{"compound": "gas-phase reaction TiCl3(OH) → TiCl3 + OH", "method": "PBE0-D3(BJ)", "remark": "not checked against measurements", "bond dissociation enthalpy at 298 K [kJ/mol]": 412.4, "ΔrS(298 K, 1 bar) [J/(mol K)]": 137}
{"compound": "Pr-doped polar orthorhombic HfO2 (Pca2₁) with Pr on 12.5% of cation sites and charge-compensating vacancies on 3.12% of O sites", "system": "fully relaxed, single Hf28Pr4O62 SQS", "method": "DFT-LDA", "remark": "the polar phase is strongly distorted", "orientationally averaged static dielectric constant, clamped cell": 24.2, "long-axis (a) static dielectric constant, strain-clamped": 21.2, "ε_b at fixed strain (static)": 25.7, "static dielectric constant along the polar c axis at fixed strain": 25.6}
{"compound": "boron carbide", "space_group": "No. 8", "system": "Ti in an interstitial position", "method": "HSE06 hybrid DFT", "shortest Ti–C bond length, q = +4 [angstrom]": 1.90, "shortest Ti–B bond length, q = +3 [angstrom]": 2.07, "shortest Ti–B bond length, q = +2 [angstrom]": 2.01, "shortest Ti–C bond length, q = +1 [angstrom]": 1.99, "shortest Ti–B bond length, q = 0 [angstrom]": 1.94, "shortest Ti–B bond length, q = -1 [angstrom]": 1.95}
{"compound": "CH2C(C)C(C)CH* fragmentation step giving CH2CC* + CHCC* on an Ru(10-11) slab", "method": "optB88-vdW//rev-vdW-DF2", "remark": "not checked against measurements", "reaction energy for separately adsorbed reactants and products [eV]": -0.21}
{"compound": "the reaction TiCl* + H* → Ti* + HCl* on Si/Ti-terminated C54-TiSi2(131) (axes a < b < c)", "method": "optB88-vdW//rev-vdW-DF2", "remark": "the same calculation in rev-vdW-DF2 missed its lab check; freeing the products takes more than this barrier; no saddle, and the path may rise further; a reactant or product has no intact minimum", "barrier along the proposed path, relative to the separately adsorbed reactants [eV]": 2.14}
{"compound": "process SiH2(CH3)(SiH2OH) + HF → SiH3(CH3) + SiH2F(OH) in the aqueous phase", "system": "1 M in pure H2O, no dissociation, no explicit solvent waters", "method": "PBE0-D3(BJ)/SMD//B3LYP-D4", "remark": "checked against only a few measurements; the continuum hydrates HF too weakly", "Gibbs free energy of reaction at 25 °C [kJ/mol]": -133.1}
{"compound": "low-density non-crystalline InGaZnO4 (mass density 5.53 g/cm³)", "system": "Ga atom (bonded to 5 O; 3.92 Å from the defect) at an O vacancy holding one H (charge +1; as H on metal; the missing O was bonded to 3 In and 1 Ga; nearest metals Ga at 1.9 Å, In at 2.2 Å, In at 2.4 Å, In at 2.6 Å and Zn at 3.3 Å)", "method": "LAK on r²SCAN geometries", "remark": "such values missed their lab check; a learned potential made the glass; includes a lasting rearrangement of the glass", "gallium-71 quadrupolar coupling C_Q [MHz]": 14.6}
{"compound": "amorphous In-Ga-Zn oxide (In:Ga:Zn = 2:1:1)", "system": "In atom (with a share of the trapped electrons; neighbours O at 2.14, 2.23, 2.23 and 2.54 Å; nearest metal Ga at 2.80 Å; 1.75 Å from the defect) at an O vacancy holding one H (charge -1; as H on metal; the missing O was bonded to 2 In and 1 Ga; nearest metals Ga at 1.5 Å, In at 1.7 Å, In at 2.3 Å, Ga at 3.8 Å and In at 3.9 Å)", "method": "r²SCAN ΔSCF", "remark": "not checked against measurements; a learned potential made the glass; metals trap two of the electrons, and in HSE06 such forms are almost never as stable as charge +1; without the cell's charged background, about 0.2 eV higher per unit of positive charge", "indium 3d core-level binding energy minus its mean value in the film without defects [eV]": -0.19}
{"compound": "4H-silicon carbide", "system": "C-site P neighboring a C self-interstitial, 4H, q = +1, C site (4 × Si at 1.89 Å)", "method": "r2SCAN meta-GGA", "Si Bader charge (one atom, 3.2 Å from the defect center) [e]": 2.73, "Si Bader charge (one atom, 3.4 Å from the defect center) [e]": 2.75, "C Bader charge (one atom, 3.5 Å from the defect center) [e]": -2.70, "Si Bader charge (one atom, 3.6 Å from the defect center) [e]": 2.75, "C Bader charge (one atom, 3.9 Å from the defect center) [e]": -2.70, "C Bader charge (one atom, 4.0 Å from the defect center) [e]": -2.73}
{"compound": "pristine Ir(111)", "system": "MoO2Cl2 adsorbed, cell footprint 1.02 nm²", "method": "optB88-vdW//r²SCAN+rVV10", "remark": "not checked against measurements; the adsorbed molecule has a nearly broken bond", "molecular adsorption energy (negative if bound) [eV]": -1.77}
{"compound": "organosilicate glass (SiCOH) with CH2 as a quarter of its bridges (modelled as Si32C16O48H32)", "system": "reaction Si-O + HF → Si-F + H-O of one molecule with one Si-O bond, at one 1.62 Å bond picked for a low transition state, with the attacked Si bonded to 3 O and 1 C, and the leaving O to 2 Si at an angle of 127° to the bond", "method": "r²SCAN+rVV10", "remark": "the glass is a bond-switching model", "zero-point vibrational energy correction for the pre-reactive complex with respect to the separated molecule and glass [eV]": 0.07}
{"compound": "a-SiO2/a-InGaZnO4 interface with a nearby oxygen vacancy", "system": "4.2 Å from interface 1 in a-InGaZnO4, coordinated by 1 Ga and 2 In", "method": "HSE06 hybrid DFT", "remark": "one site in one model; the glass itself may hold the carrier; a nearby site is lower; a lower state of another sort isn't counted; not converged with the cell's size; a lower structure may be missing; this method missed its lab check", "E_t − E_v (+2/0), a-InGaZnO4 [eV]": 2.50, "(+2/0) charge transition level below the CBM of amorphous InGaZnO4 [eV]": 0.12, "E_t − E_v (+2/0), a-SiO2 [eV]": 2.87, "(+2/0) charge transition level below the CBM of amorphous SiO2 [eV]": 4.61}